substitutional Be on the Zr site in amorphous Ru<sub>50</sub>Zr<sub>50</sub>, sample mean, one value per site; PBEsol on r2SCAN geometries (remark: not checked against measurements; a learned potential made the glass; only 1 site gave a value; sites were chosen for an easy hop of the host's atom); binding energy with an adjacent zirconium vacancy, positive when binding is favorable: -0.11 eV; activation barrier for a jump into an adjacent vacant Zr site: 0.23 eV